Calculated properties

At the rev-vdW-DF2 with HSE06 band edges level, W on Si's site in 4H-SiC (P63mc) (on the 2a site with 4 C neighbours at a mean 1.88 Å, with the pure elements as reservoirs) (remark: not checked against measurements) shows a defect formation energy with EF halfway between the VBM and CBM of 4.41 eV and a most stable charge state with the Fermi level at midgap of 1 e.